Q: What does r2SCAN ΔSCF on r2SCAN+rVV10 geometries give for a surface Cu atom (bonded to 9 Cu, and to Cl of the adsorbate; level with the adsorbate-free surface's top heavy atom; one of 3 alike) beside reacted ClF (split into F (on Cu) and Cl (on Cu)) on bare Cu(111) slab (coverage 1.14 per nm²) (remark: its lab check passed, but had no case like this; other products may be lower)?
A: The binding energy E_b of the copper 2p3/2 level with respect to the Fermi energy after calibration to one experimental line is 932.58 eV, the Cu 2p3/2 CLS relative to the substrate component is -0.22 eV, the initial-state Cu 2p3/2 chemical shift referenced to the substrate signal is -0.32 eV and the final-state contribution to the Cu 2p3/2 core-level shift relative to the substrate peak is 0.10 eV.